DFT results

a free-standing (101) film of 6 cation layers cut from tetragonal (P42/nmc) Hf0.5Zr0.5O2, indexed on a 3.6 × 3.6 × 5.2 Å cell, Hf and Zr in alternate planes, bare, doped with 2 Sc for Hf and 1 O vacancy per 45 Å² cell, dopants in the second cation layer | r2SCAN+rVV10 (remark: not checked against measurements; the doped film is only metastable) | average effective coordination number of Sc: 6.7 | average nearest-neighbor bond length of Sc: 2.194 Å | mean Sc Bader charge: 2.14 e | minimum distance between scandium atoms: 3.61 Å | shortest Sc–V_O distance: 4.11 Å | mean change in the vectors of bonds distant from the dopant sites: 0.01 Å